First-principles data

With rev-vdW-DF2 with spin-orbit coupling, we obtain for a SnSSe (Se-Sn-S from the bottom) on ZrSe<sub>2</sub> bilayer in AbC BcA stacking (site order bottom to top, uppercase = anion, coherently strained layers) (remark: not checked against measurements; rough, as the gap is nearly or fully closed) a valence band maximum relative to the vacuum above (at Γ) of -5.989 eV, a share of the valence band maximum on layer 1 from the bottom of 98 %, a share of the valence band maximum on layer 2 from the bottom of 2 %, a conduction band minimum relative to the vacuum above (at M) of -5.862 eV, a share of the conduction band minimum on layer 1 from the bottom of 69 % and a share of the conduction band minimum on layer 2 from the bottom of 31 %.

With optB86b-vdW, we obtain for SnSSe on HfSe<sub>2</sub> with the S plane at the interface (S-Sn-Se upward), AbC AbC stacking (site order bottom to top, uppercase = anion, coherently strained layers) (remark: not checked against measurements) a valence band maximum relative to the vacuum above of -5.464 eV and a conduction band minimum relative to the vacuum above of -5.255 eV.

With HSE06 on r2SCAN+rVV10 geometries, we obtain for a vdW bilayer of GaS with zero twist angle and AbbA BccB stacking (2 GPa out-of-plane compression, bottom-to-top site notation, anions capitalized) (remark: not checked against measurements) a valence band maximum relative to the vacuum above (at 0.13 of the way from Γ to K) of -6.351 eV, a share of the valence band maximum on layer 1 from the bottom of 50 %, a share of the valence band maximum on layer 2 from the bottom of 50 %, a conduction band minimum relative to the vacuum above (at M) of -3.669 eV, a share of the conduction band minimum on layer 1 from the bottom of 48 % and a share of the conduction band minimum on layer 2 from the bottom of 52 %.

With optB86b-vdW, we obtain for a bilayer of MoSiGeN4 (N-Si-N-Mo-N-Ge-N from the bottom) on MoSiGeN4 (N-Ge-N-Mo-N-Si-N from the bottom) in AbBcBbA BaAcAaB stacking (stacking sequence read from the bottom up, capital letters denote anions) (remark: not checked against measurements) a valence band maximum relative to the vacuum above of -5.860 eV and a conduction band minimum relative to the vacuum above of -4.541 eV.

Calculations on monolayer TaOFCl in the NbOI<sub>2</sub> structure with alternating Cl and F bridges and metal–metal dimers across the Cl bridges (optimized from a polar starting geometry) with DFT-PBEsol (remark: not checked against measurements; it has no polar well) yield a valence band maximum relative to the vacuum above of -5.246 eV and a conduction band minimum relative to the vacuum above of -4.583 eV.

With HSE06 on r2SCAN+rVV10 geometries, we obtain for monolayer H-MoTe2 on a polar monolayer of α-In2Se3-type Ga2Te3 (2×2 on √3×√3 cells, rotated by 30°, the polar layer strained to fit, the polar layer's dipole away from H-MoTe2, which lies on its sixfold side) (remark: not checked against measurements) a valence band maximum relative to the vacuum above (at K in the supercell's folded zone) of -5.216 eV, a share of the valence band maximum on layer 1 from the bottom of 1 %, a share of the valence band maximum on layer 2 from the bottom of 99 %, a conduction band minimum relative to the vacuum above (at M in the supercell's folded zone) of -4.768 eV, a share of the conduction band minimum on layer 1 from the bottom of 97 % and a share of the conduction band minimum on layer 2 from the bottom of 3 %.

With DFT-r2SCAN, we obtain for Janus monolayer PbGeTe<sub>2</sub> of SnS type with Ge–Te in the top sublayer and Pb–Te in the bottom sublayer (optimized from a polar starting geometry) (remark: not checked against measurements) a valence band maximum relative to the vacuum above of -4.941 eV and a conduction band minimum relative to the vacuum above of -3.670 eV.

Calculations on monolayer Al<sub>2</sub>S<sub>2</sub>Se in the α-In<sub>2</sub>Se<sub>3</sub> structure with atomic sequence S–Al–Se–Al–S from bottom to top (relaxation started from the polar configuration with the tetrahedral metal site below the octahedral one) with DFT (LDA) (remark: not checked against measurements; another form is lower than the polar one) yield a valence band maximum relative to the vacuum above of -6.775 eV and a conduction band minimum relative to the vacuum above of -5.486 eV.